r2SCAN+rVV10 predicts that a substrate-free ultrathin film of anatase-type TiO₂ (parent space group I41/amd, (101) orientation, 6 cation layers) ((2×1) slab cell, clean, 1 Ta-for-Ti and 1 N-for-O substitutions per 39 Å² surface unit cell, dopants in the subsurface cation layer (second from the surface)) (remark: not checked against measurements) has an ECN_av(Ta) of 5.8, a mean Ta–ligand bond length of 1.977 angstrom, an average q_Bader(Ta) of 2.90 e, an average cation coordination of N of 3, a mean N–ligand bond length of 1.920 angstrom and an average q_Bader(N) of -1.40 e.